Simulation summary

Calculations on the transition state for diffusion of H into the Mo/Si-terminated tetragonal MoSi2(110) surface (weakest-bound atom of a 9.3 atoms/nm² H adlayer (5 per supercell), between its preferred adsorption site and its preferred subsurface site in the top 2.15 Å, others still adsorbed) with rev-vdW-DF2 yield a largest displacement of a host atom (in the cell, from all its H atoms together) of 0.53 Å and a strain energy of the host lattice (in the cell, from all its H atoms together) of 0.64 eV. With optB86b-vdW, we obtain for a 0°-aligned GaSe bilayer with one layer shifting laterally from AbbA BccB to AbbA CaaC registry (4 GPa out-of-plane compression, bottom-to-top site notation, anions capitalized) (remark: the same calculation in r2SCAN+rVV10 missed its lab check; sensitive to the choice of valence shells) a width of a shear domain wall (Frenkel-Kontorova model) of 2.28 nm.